Simulation summary

formula  space group  system  functional  work function φ [eV]
Cu₂HfSc₃  P4/mmm  (110) surface, 9.0 Å slab  r2SCAN+SOC  3.4